Relaxed structures from a DFT study of O2 adsorbed on Ru(10-15) precovered with 1.2 dmbd per nm²

They can include metastable forms and reference structures, such as a clean host or a free molecule. Learned potentials proposed many of the starting structures, and made any amorphous part.

A slab (C12H20O2Ru100), relaxed in rev-vdW-DF2 with the first 50 atoms held:
134
Lattice="14.2115 0 0 -6.4626 11.9131 0 0 0 25" pbc="T T F"
Ru 7.378 0.919 6
Ru 6.086 3.301 6
Ru 4.793 5.684 6
Ru 3.501 8.067 6
Ru 2.208 10.449 6
Ru 0.273 0.148 6.134
Ru -1.02 2.53 6.134
Ru -2.312 4.913 6.134
Ru -3.605 7.296 6.134
Ru -4.897 9.678 6.134
Ru 4.793 1.058 6.803
Ru 3.501 3.441 6.803
Ru 2.208 5.824 6.803
Ru 0.916 8.206 6.803
Ru -0.377 10.589 6.803
Ru 11.899 0.287 6.937
Ru 10.607 2.67 6.937
Ru 9.314 5.053 6.937
Ru 8.022 7.435 6.937
Ru 6.729 9.818 6.937
Ru 2.208 1.198 7.607
Ru 0.916 3.581 7.607
Ru -0.377 5.963 7.607
Ru -1.669 8.346 7.607
Ru -2.962 10.729 7.607
Ru 9.314 0.427 7.741
Ru 8.022 2.81 7.741
Ru 6.729 5.192 7.741
Ru 5.437 7.575 7.741
Ru 4.144 9.957 7.741
Ru -0.377 1.338 8.411
Ru -1.669 3.72 8.411
Ru -2.962 6.103 8.411
Ru -4.254 8.485 8.411
Ru -5.547 10.868 8.411
Ru 6.729 0.567 8.544
Ru 5.437 2.949 8.544
Ru 4.144 5.332 8.544
Ru 2.852 7.714 8.544
Ru 1.559 10.097 8.544
Ru 11.25 1.477 9.214
Ru 9.957 3.86 9.214
Ru 8.665 6.242 9.214
Ru 7.372 8.625 9.214
Ru 6.08 11.008 9.214
Ru 4.144 0.706 9.348
Ru 2.852 3.089 9.348
Ru 1.559 5.471 9.348
Ru 0.267 7.854 9.348
Ru -1.026 10.237 9.348
Ru 8.672 1.621 10.022
Ru 7.376 4.003 10.018
Ru 6.087 6.387 10.014
Ru 4.798 8.766 10.009
Ru 3.507 11.15 10.018
Ru 1.561 0.846 10.112
Ru 0.268 3.232 10.123
Ru -1.013 5.61 10.122
Ru -2.309 8.002 10.118
Ru -3.603 10.371 10.12
Ru 6.082 1.748 10.778
Ru 4.782 4.14 10.794
Ru 3.497 6.522 10.792
Ru 2.2 8.907 10.79
Ru 0.917 11.288 10.765
Ru 13.185 0.982 10.935
Ru 11.887 3.362 10.945
Ru 10.579 5.751 10.932
Ru 9.297 8.13 10.944
Ru 8.008 10.508 10.953
Ru 3.467 1.891 11.614
Ru -1.691 11.415 11.621
Ru 10.591 1.127 11.717
Ru 9.3 3.505 11.719
Ru 2.185 4.267 11.653
Ru 8.01 5.886 11.724
Ru 0.886 6.649 11.66
Ru 6.718 8.268 11.726
Ru -0.4 9.054 11.653
Ru 5.414 10.654 11.719
Ru 0.887 2.022 12.33
Ru -1.692 6.794 12.325
Ru -3.004 9.166 12.344
Ru -4.256 11.564 12.32
Ru -0.425 4.395 12.352
Ru 7.986 1.236 12.463
Ru 6.696 3.637 12.455
Ru 5.385 5.999 12.474
Ru 4.095 8.384 12.469
Ru 2.807 10.762 12.472
Ru 8.718 9.388 13.129
Ru 7.448 11.72 13.148
Ru 12.605 2.199 13.153
Ru 11.271 4.647 13.152
Ru 2.9 6.198 13.227
Ru 10.041 6.948 13.166
Ru 1.623 8.57 13.228
Ru 5.443 1.418 13.284
Ru 4.174 3.842 13.267
Ru 0.288 10.94 13.29
H 4.615 11.107 14.833
O 10.525 4.884 14.913
O 9.836 6.158 14.915
H 3.657 0.021 15.141
H 11.064 1.272 15.145
C 4.792 2.48 15.14
H 5.579 9.644 15.075
C 8.003 10.721 15.08
C 6.752 11.457 15.147
H 8.162 1.847 15.194
C 12.031 1.783 15.175
C 5.844 0.207 15.341
C 13.238 1.005 15.261
C 5.984 1.66 15.326
H 7.907 9.634 15.291
H 7.298 3.382 15.367
H 4.942 3.551 15.402
H -1.954 10.415 15.437
C 5.471 10.693 15.386
C 0.535 11.245 15.409
H 1.191 1.344 15.454
H 3.822 2.097 15.473
H -5.3 11.152 15.505
C 7.293 2.325 15.678
H 12.01 2.737 15.712
H 0.184 2.777 15.722
C -1.958 11.487 15.681
H 1.508 11.679 15.651
C 0.237 1.69 15.873
H 0.367 10.277 15.895
H 5.228 10.717 16.465
H 7.457 2.29 16.771
H -2.143 11.596 16.766
H 0.248 1.492 16.961

A slab (C12H20O2Ru100), relaxed in rev-vdW-DF2 with the first 50 atoms held:
134
Lattice="14.2115 0 0 -6.4626 11.9131 0 0 0 25" pbc="T T F"
Ru 7.378 0.919 6
Ru 6.086 3.301 6
Ru 4.793 5.684 6
Ru 3.501 8.067 6
Ru 2.208 10.449 6
Ru 0.273 0.148 6.134
Ru -1.02 2.53 6.134
Ru -2.312 4.913 6.134
Ru -3.605 7.296 6.134
Ru -4.897 9.678 6.134
Ru 4.793 1.058 6.803
Ru 3.501 3.441 6.803
Ru 2.208 5.824 6.803
Ru 0.916 8.206 6.803
Ru -0.377 10.589 6.803
Ru 11.899 0.287 6.937
Ru 10.607 2.67 6.937
Ru 9.314 5.053 6.937
Ru 8.022 7.435 6.937
Ru 6.729 9.818 6.937
Ru 2.208 1.198 7.607
Ru 0.916 3.581 7.607
Ru -0.377 5.963 7.607
Ru -1.669 8.346 7.607
Ru -2.962 10.729 7.607
Ru 9.314 0.427 7.741
Ru 8.022 2.81 7.741
Ru 6.729 5.192 7.741
Ru 5.437 7.575 7.741
Ru 4.144 9.957 7.741
Ru -0.377 1.338 8.411
Ru -1.669 3.72 8.411
Ru -2.962 6.103 8.411
Ru -4.254 8.485 8.411
Ru -5.547 10.868 8.411
Ru 6.729 0.567 8.544
Ru 5.437 2.949 8.544
Ru 4.144 5.332 8.544
Ru 2.852 7.714 8.544
Ru 1.559 10.097 8.544
Ru 11.25 1.477 9.214
Ru 9.957 3.86 9.214
Ru 8.665 6.242 9.214
Ru 7.372 8.625 9.214
Ru 6.08 11.008 9.214
Ru 4.144 0.706 9.348
Ru 2.852 3.089 9.348
Ru 1.559 5.471 9.348
Ru 0.267 7.854 9.348
Ru -1.026 10.237 9.348
Ru 8.673 1.624 10.013
Ru 7.381 4.002 10.012
Ru 6.088 6.387 10.019
Ru 4.793 8.77 10.023
Ru 3.498 11.155 10.019
Ru 1.57 0.841 10.12
Ru 0.269 3.232 10.111
Ru -1.017 5.607 10.118
Ru -2.309 7.998 10.117
Ru -3.607 10.381 10.125
Ru 6.08 1.76 10.793
Ru 4.78 4.137 10.793
Ru 3.492 6.53 10.775
Ru 2.205 8.909 10.767
Ru 0.912 11.289 10.791
Ru 13.164 0.983 10.931
Ru 11.881 3.361 10.944
Ru 9.307 8.13 10.937
Ru 8.009 10.509 10.947
Ru 10.596 5.74 10.951
Ru 2.176 4.259 11.617
Ru 0.897 6.651 11.617
Ru -0.38 9.026 11.647
Ru 10.595 1.121 11.728
Ru 3.475 1.889 11.654
Ru 9.3 3.506 11.727
Ru 7.996 5.889 11.719
Ru 6.711 8.27 11.719
Ru 5.427 10.651 11.722
Ru -1.699 11.415 11.658
Ru 0.893 2.03 12.321
Ru -0.417 4.395 12.336
Ru -1.665 6.797 12.32
Ru -2.99 9.173 12.33
Ru -4.301 11.54 12.352
Ru 7.967 1.248 12.472
Ru 6.666 3.629 12.474
Ru 5.401 6.014 12.46
Ru 4.091 8.403 12.468
Ru 2.791 10.78 12.475
Ru 11.308 4.618 13.127
Ru 10.053 6.955 13.145
Ru 5.484 1.435 13.228
Ru 12.63 2.181 13.166
Ru 8.733 9.34 13.155
Ru 0.31 10.984 13.227
Ru 7.396 11.793 13.153
Ru 4.196 3.794 13.265
Ru 2.857 6.175 13.287
Ru 1.558 8.572 13.293
H 7.314 6.242 14.792
O 13.138 0.13 14.921
O 12.453 1.406 14.923
H 0.577 5.441 15.095
C 10.684 5.996 15.07
H 7.215 8.357 15.137
H 8.316 4.833 15.156
C 3.266 5.035 15.152
C 9.414 6.693 15.157
C 8.166 8.897 15.175
H 10.63 4.907 15.295
H -0.22 7.003 15.322
C 1.936 7.166 15.331
H 4.597 8.177 15.327
C 9.395 8.155 15.264
H 2.395 4.423 15.403
C 8.158 5.893 15.404
C 3.221 6.476 15.364
H -2.662 8.567 15.438
C 1.853 8.609 15.424
H 4.224 4.563 15.456
H -2.622 6.459 15.466
C 0.654 6.404 15.619
H 5.356 6.596 15.598
H 2.746 9.176 15.696
H 8.114 9.85 15.712
H -3.714 9.961 15.727
C 4.465 7.199 15.818
C -3.624 8.876 15.868
H 0.938 9.004 15.881
H 7.872 5.97 16.47
H 0.59 6.21 16.706
H 4.426 7.373 16.909
H -3.595 8.669 16.954

A slab (C12H20O2Ru100), relaxed in rev-vdW-DF2 with the first 50 atoms held:
134
Lattice="14.2115 0 0 -6.4626 11.9131 0 0 0 25" pbc="T T F"
Ru 7.378 0.919 6
Ru 6.086 3.301 6
Ru 4.793 5.684 6
Ru 3.501 8.067 6
Ru 2.208 10.449 6
Ru 0.273 0.148 6.134
Ru -1.02 2.53 6.134
Ru -2.312 4.913 6.134
Ru -3.605 7.296 6.134
Ru -4.897 9.678 6.134
Ru 4.793 1.058 6.803
Ru 3.501 3.441 6.803
Ru 2.208 5.824 6.803
Ru 0.916 8.206 6.803
Ru -0.377 10.589 6.803
Ru 11.899 0.287 6.937
Ru 10.607 2.67 6.937
Ru 9.314 5.053 6.937
Ru 8.022 7.435 6.937
Ru 6.729 9.818 6.937
Ru 2.208 1.198 7.607
Ru 0.916 3.581 7.607
Ru -0.377 5.963 7.607
Ru -1.669 8.346 7.607
Ru -2.962 10.729 7.607
Ru 9.314 0.427 7.741
Ru 8.022 2.81 7.741
Ru 6.729 5.192 7.741
Ru 5.437 7.575 7.741
Ru 4.144 9.957 7.741
Ru -0.377 1.338 8.411
Ru -1.669 3.72 8.411
Ru -2.962 6.103 8.411
Ru -4.254 8.485 8.411
Ru -5.547 10.868 8.411
Ru 6.729 0.567 8.544
Ru 5.437 2.949 8.544
Ru 4.144 5.332 8.544
Ru 2.852 7.714 8.544
Ru 1.559 10.097 8.544
Ru 11.25 1.477 9.214
Ru 9.957 3.86 9.214
Ru 8.665 6.242 9.214
Ru 7.372 8.625 9.214
Ru 6.08 11.008 9.214
Ru 4.144 0.706 9.348
Ru 2.852 3.089 9.348
Ru 1.559 5.471 9.348
Ru 0.267 7.854 9.348
Ru -1.026 10.237 9.348
Ru 8.672 1.622 10.021
Ru 7.383 4.006 10.017
Ru 6.09 6.384 10.022
Ru 4.79 8.773 10.022
Ru 3.497 11.153 10.037
Ru 1.56 0.845 10.119
Ru 0.268 3.233 10.117
Ru -1.012 5.621 10.126
Ru -2.299 8.005 10.13
Ru -3.607 10.38 10.12
Ru 6.085 1.754 10.772
Ru 4.78 4.147 10.769
Ru 3.494 6.537 10.761
Ru 2.188 8.908 10.762
Ru 0.903 11.272 10.757
Ru 13.173 0.971 10.95
Ru 11.874 3.365 10.942
Ru 10.592 5.743 10.947
Ru 9.309 8.119 10.939
Ru 8.003 10.503 10.921
Ru 3.466 1.868 11.616
Ru 2.176 4.266 11.627
Ru 9.282 3.505 11.746
Ru 7.999 5.882 11.729
Ru 0.916 6.662 11.66
Ru 6.7 8.255 11.706
Ru -0.371 9.052 11.671
Ru 5.408 10.632 11.734
Ru -1.674 11.415 11.653
Ru 10.569 1.112 11.751
Ru 0.878 2.024 12.327
Ru -0.424 4.398 12.337
Ru -1.716 6.786 12.341
Ru -2.979 9.183 12.32
Ru -4.308 11.563 12.331
Ru 6.699 3.636 12.449
Ru 7.959 1.226 12.479
Ru 5.384 6.014 12.46
Ru 4.067 8.411 12.482
Ru 2.757 10.758 12.494
Ru 12.571 2.216 13.092
Ru 11.3 4.592 13.091
Ru 10.028 6.986 13.125
Ru 8.707 9.327 13.141
Ru 7.446 11.744 13.143
Ru 5.475 1.449 13.224
Ru 4.155 3.777 13.277
Ru 2.91 6.15 13.274
Ru 1.594 8.485 13.408
Ru 0.202 11.039 13.416
H 6.358 8.418 14.824
C 9.031 8.118 15.012
C 4.642 2.614 15.123
O 1.232 8.393 15.067
H 5.476 9.927 15.086
O -0.13 10.877 15.08
H 1.962 3.084 15.176
H 8.169 7.484 15.238
C 8.937 9.554 15.246
C 7.624 10.188 15.181
C 4.649 4.052 15.332
C 3.379 4.769 15.343
H 6.049 5.729 15.256
H 9.997 7.675 15.337
H -3.989 11.318 15.311
C 7.459 11.621 15.29
H 3.765 2.029 15.419
H 5.598 2.111 15.387
H 6.807 4.133 15.401
H 1.218 4.664 15.45
C 3.332 6.21 15.392
C 6.369 9.361 15.39
H -3.132 9.777 15.469
H 4.25 6.762 15.607
H 12.952 0.045 15.675
H 0.55 0.306 15.656
C 2.091 4.043 15.696
C 5.94 4.735 15.717
C -4.059 10.305 15.737
H 2.444 6.659 15.849
H 6.276 9.122 16.466
H 2.079 3.85 16.785
H 5.986 4.86 16.814
H -4.094 10.399 16.838

A slab (C12H20O2Ru100), relaxed in rev-vdW-DF2 with the first 50 atoms held:
134
Lattice="14.2115 0 0 -6.4626 11.9131 0 0 0 25" pbc="T T F"
Ru 7.378 0.919 6
Ru 6.086 3.301 6
Ru 4.793 5.684 6
Ru 3.501 8.067 6
Ru 2.208 10.449 6
Ru 0.273 0.148 6.134
Ru -1.02 2.53 6.134
Ru -2.312 4.913 6.134
Ru -3.605 7.296 6.134
Ru -4.897 9.678 6.134
Ru 4.793 1.058 6.803
Ru 3.501 3.441 6.803
Ru 2.208 5.824 6.803
Ru 0.916 8.206 6.803
Ru -0.377 10.589 6.803
Ru 11.899 0.287 6.937
Ru 10.607 2.67 6.937
Ru 9.314 5.053 6.937
Ru 8.022 7.435 6.937
Ru 6.729 9.818 6.937
Ru 2.208 1.198 7.607
Ru 0.916 3.581 7.607
Ru -0.377 5.963 7.607
Ru -1.669 8.346 7.607
Ru -2.962 10.729 7.607
Ru 9.314 0.427 7.741
Ru 8.022 2.81 7.741
Ru 6.729 5.192 7.741
Ru 5.437 7.575 7.741
Ru 4.144 9.957 7.741
Ru -0.377 1.338 8.411
Ru -1.669 3.72 8.411
Ru -2.962 6.103 8.411
Ru -4.254 8.485 8.411
Ru -5.547 10.868 8.411
Ru 6.729 0.567 8.544
Ru 5.437 2.949 8.544
Ru 4.144 5.332 8.544
Ru 2.852 7.714 8.544
Ru 1.559 10.097 8.544
Ru 11.25 1.477 9.214
Ru 9.957 3.86 9.214
Ru 8.665 6.242 9.214
Ru 7.372 8.625 9.214
Ru 6.08 11.008 9.214
Ru 4.144 0.706 9.348
Ru 2.852 3.089 9.348
Ru 1.559 5.471 9.348
Ru 0.267 7.854 9.348
Ru -1.026 10.237 9.348
Ru 8.669 1.623 10.019
Ru 7.376 4.004 10.018
Ru 6.087 6.387 10.012
Ru 4.798 8.765 10.009
Ru 3.505 11.149 10.014
Ru 1.564 0.848 10.117
Ru 0.271 3.232 10.124
Ru -1.01 5.612 10.122
Ru -2.306 8.002 10.113
Ru -3.6 10.373 10.122
Ru 6.083 1.749 10.778
Ru 4.781 4.139 10.796
Ru 3.498 6.523 10.792
Ru 2.2 8.908 10.791
Ru 0.915 11.289 10.764
Ru 13.179 0.983 10.923
Ru 10.582 5.749 10.926
Ru 8.001 10.512 10.946
Ru 11.885 3.358 10.954
Ru 9.297 8.126 10.952
Ru 3.463 1.893 11.618
Ru -1.69 11.416 11.622
Ru 10.583 1.111 11.713
Ru 9.3 3.505 11.718
Ru 2.189 4.265 11.654
Ru 8.009 5.882 11.727
Ru 0.893 6.654 11.657
Ru 6.719 8.268 11.732
Ru -0.397 9.057 11.654
Ru 5.402 10.652 11.721
Ru 0.898 2.023 12.322
Ru -0.417 4.425 12.343
Ru -1.685 6.795 12.318
Ru -2.997 9.159 12.34
Ru -4.268 11.543 12.32
Ru 7.985 1.234 12.464
Ru 6.695 3.636 12.457
Ru 5.387 5.999 12.474
Ru 4.095 8.386 12.47
Ru 2.806 10.761 12.472
Ru 11.295 4.662 13.138
Ru 8.728 9.373 13.099
Ru 7.419 11.72 13.125
Ru 12.619 2.173 13.151
Ru 2.9 6.199 13.227
Ru 10.052 6.936 13.17
Ru 1.625 8.571 13.23
Ru 5.439 1.419 13.284
Ru 4.174 3.844 13.271
Ru 0.287 10.944 13.293
O 10.556 4.864 14.906
O 9.857 6.143 14.915
H 4.772 10.661 14.922
H 10.339 0.785 15.019
H 3.635 0.006 15.139
C 4.758 2.472 15.136
C 12.446 1.291 15.248
H 8.124 1.863 15.214
C -0.974 2.477 15.221
C -6.217 11.65 15.221
C 6.579 11.858 15.212
C 5.822 0.206 15.343
C 5.952 1.659 15.334
H 0.112 2.427 15.326
H 7.25 3.391 15.4
H 4.898 3.542 15.407
H 6.212 9.73 15.367
H -1.965 10.404 15.423
C 0.519 11.251 15.412
H 0.935 0.553 15.45
H 3.786 2.081 15.454
C 5.687 10.681 15.535
H 10.644 2.443 15.594
H -1.42 3.397 15.608
H 8.349 10.67 15.569
C 10.993 1.404 15.654
C 7.253 2.331 15.699
C -1.976 11.475 15.674
H 1.489 11.691 15.66
H 0.356 10.281 15.896
H 5.381 10.723 16.597
H 10.868 1.058 16.698
H 7.414 2.284 16.793
H -2.162 11.574 16.759
